Computed values

compound & space group & system & method & theoretical bandgap energy [eV] \\
\hline
monoclinic In$_2$Au$_2$Sn & P2$_1$/m, #11 & (010) face, thickness t = 9.4 Å & HISS+SOC & 0.00 \\
tetragonal Nb$_5$Ru & P4/mmm, #123 & (110) face, thickness t = 9.1 Å & vdW-DF2 & 0.00 \\
Ta2NbWC4 & P4mm & - & HSE06 hybrid DFT & 0.00 \\
La2CoNiO6 & R-3 & (11-20) surface, 10.9 Å film & vdW-DF-cx & 0.00 \\
monoclinic Sr$_2$SiF$_8$ & C2/m, #12 & (001) face, thickness t = 13.1 Å & DFT (PBEsol) & 5.66 \\
triclinic Ti$_2$CoIn & P$\bar{1}$, #2 & - & HSE06 hybrid DFT & 0.00 \\
monoclinic Hg$_2$As$_3$Br & C2/c, #15 & - & HSE06 hybrid DFT & 1.48 \\
monoclinic HfTaNiSi$_2$ & C2/m, #12 & - & r²SCAN+rVV10 & 0.00 \\